When the (0001) surface of Ti2W in P-3m1 is calculated with r2SCAN, the work function is 3.37 eV.
When the (0001) surface of ZnNi₂Ge₃ in R3̄m (without spin polarization) is calculated with r2SCAN, the work function is 4.76 eV.
When the (301) surface of SnGe4 in I41/a is calculated with r²SCAN+rVV10, the work function is 4.61 eV.
We ran r2SCAN on the (210) surface of CoP in Pnma and found that its work function is 5.20 eV.
When the (112̄0) surface of Ru₂Mo₂Ti₃ in R3̄m is calculated with r2SCAN, the work function is 4.42 eV.
When the (010) surface of Ti₂Sc₃Ge₃ in Cmcm is calculated with r2SCAN, the work function is 3.54 eV.
We ran r2SCAN on the (100) surface of GaGeIr₂O₈ in Immm and found that its work function is 6.37 eV.
When the (010) surface of SnAu₆Pd₃ in Cmmm is calculated with r²SCAN+rVV10, the work function is 5.16 eV.
When the (331) surface of RuNbTa₂ in Fm3̄m is calculated with r2SCAN, the work function is 4.07 eV.
When the (21-30) surface of Nb5Ge3C in P63/mcm is calculated with r²SCAN+rVV10, the work function is 4.62 eV.
When the (010) surface of IrBaO₃ in C2/c is calculated with r2SCAN, the work function is 3.55 eV.
When the (110) surface of Bi₂Ru in Pnnm is calculated with r²SCAN+rVV10, the work function is 3.95 eV.
We ran r2SCAN on the (100) surface of Hf₃Sc₂ in Cmcm and found that its work function is 3.10 eV.
When the (103) surface of TaLi₂O₃ in Immm is calculated with r2SCAN, the work function is 2.18 eV.
We ran r2SCAN on the (010) surface of Pd₆Mg₅Si in Cmmm and found that its work function is 4.12 eV.
We ran r2SCAN on the (10-11) surface of ZrMoC2 in P63/mmc and found that its work function is 3.65 eV.
We ran r2SCAN on the (40-3) surface of Ta7N9 in C2/m and found that its work function is 3.30 eV.
When the (0001) surface of Zr₂S in P6₃/mmc is calculated with r²SCAN+rVV10, the work function is 4.90 eV.
We ran PBEsol on the (210) surface of Re₃Mo₄Ta₃Li₄N₁₆ in Amm2 and found that its work function is 4.11 eV.
When the (001) surface of Cu₂CsSb in P42₁2 is calculated with r²SCAN+rVV10, the work function is 1.40 eV.
When the (121) surface of SnAu₄Pd₅ in P4/m is calculated with r2SCAN, the work function is 5.05 eV.
We ran r2SCAN on the (0001) surface of Zr₂Sc₃KS₆ in R3̄m and found that its work function is 2.43 eV.
We ran PBEsol on the (100) surface of Mo₃Sb in Pm3̄n and found that its work function is 4.23 eV.
We ran r2SCAN on the (111) surface of ThPt5Si in P4/mmm and found that its work function is 4.32 eV.